Simulation summary

| formula | case | functional | remark | log10 of the rate constant of crossing the barrier in s⁻¹ (400 °C) | log10 of the rate constant of crossing the barrier in s⁻¹ (600 °C) | log10 of the rate constant of crossing the barrier in s⁻¹ (800 °C) | log10 of the rate constant of crossing the barrier in s⁻¹ (1000 °C) |
|---|---|---|---|---|---|---|---|
| otherwise clean pseudomorphic Si₀.₅Ge₀.₅(001)-2×1 on Si (−2.0% in-plane strain) | reaction NH* → N* + H* (decomposition of an adsorbed fragment; the group's H moves to a surface Ge atom that is bonded to its site) bridging neighbouring atoms of two dimers in one row (Si and Si), lateral cell area of 2.36 nm² | transition-state theory on rev-vdW-DF2//r2SCAN+rVV10 | r2SCAN+rVV10 missed its lab check on barriers; one random arrangement of the alloy; the surface rearranged as it relaxed | -0.5 | 2.6 | 4.6 | 6.0 |